At the r2SCAN meta-GGA level, a Fe-for-Pt substitution in Ba4PtO6 (R-3c, No. 167) (site fraction 1/4) shows a total magnetic moment per cell of 4 μB and a maximum spin magnetic moment on a single atom of 3.426 μB. According to r2SCAN meta-GGA, Au9Cu8Ag (C2/m, No. 12) (intermediate pair configuration) has a density of states N(E) averaged over approximately EF ± 0.4 eV of 0.293 states/eV per atom and a binding energy Eb of the defect pair (negative for attraction) of -0.070 eV. According to HSE06 hybrid DFT, Pt5Zn3 (Cmmm, No. 65) has a density of states N(E) averaged over approximately EF ± 0.4 eV of 0.385 states/eV per atom. At the DFT-LDA level, the (100) surface of CaMgGe (Pnma) (11.1 Å film) shows a calculated energy gap of 0.0 eV. At the HSE06 hybrid DFT level, a slab model of the (001) surface of Ni5GeAs2 (thickness ≈ 11 Å, indices referred to the ordered cell, P substituted for the outermost As) shows a calculated energy gap of 0.0 eV. At the DFT (PBEsol) level, a Ti-for-Ga substitution in D03 Fe3Ga (Fm-3m, No. 225) (site fraction 1/8) (remark: doubtful) shows a substitution energy of -0.3 eV. At the r2SCAN meta-GGA level, a Mg-for-Zn substitution in Ba2ZnSi3 (Fmmm, No. 69) (site fraction 1/4) shows a density of states N(E) averaged over approximately EF ± 0.4 eV of 0.405 states/eV per atom. At the SevenNet-l3i5 (machine-learned potential) level, Zr5TaGe4 (P4/m) shows an enthalpy of formation of -0.8 eV atom⁻¹.